Calculated properties

Compound	Case	Functional	Remark	Mean static permittivity (at fixed strain)	Static permittivity normal to the film (at fixed strain, with its long axis along the film's normal and its twofold axis in the film's plane)	Mean optical permittivity	Lowest principal static permittivity (at fixed strain)	Middle principal static permittivity (at fixed strain)	Highest principal static permittivity (at fixed strain)
monoclinic P21/c Hf0.5Zr0.5O2 with 3.12% cation-site Sr doping and 1.56% of O sites vacant for charge compensation	clamped to the polar phase's (001) plane at -1% biaxial strain, in its own lowest orientation, one quasi-random Zr16Hf15SrO63 cell	DFT (PBEsol)	not checked against measurements	19.0	16.2	5.11	15.8	20.3	20.9